DFT results

With r2SCAN meta-GGA, we obtain for the (3 1 -2) surface plane of Ca<sub>4</sub>O<sub>5</sub>Sr (C2/m) (Ca4O5Sr termination above Ca4O5Sr, from the bulk band edges) an electron affinity of 0.14 eV. Calculations on a neutral La vacancy in LaCo3Ga2 (P6/mmm) (site 1a at 0 0 0, La-rich) with r2SCAN meta-GGA yield a unrelaxed formation energy of 2.69 eV and a change of net moment of 2.7 μB. With r²SCAN with HSE06 band edges, we obtain for an O self-interstitial in rutile (O<sub>2</sub>Ti) (remark: further charges may be stable) a transition level above valence band (0/-2) of 1.74 eV and a transition level below conduction band (0/-2) of 1.65 eV. Calculations on the (1 0 0) surface plane of AgCr<sub>4</sub>InSe<sub>8</sub> (F-43m) (a half layer of Ag termination above 2 Se, from the bulk band edges) with HSE06 hybrid DFT yield an electron affinity of 5.00 eV.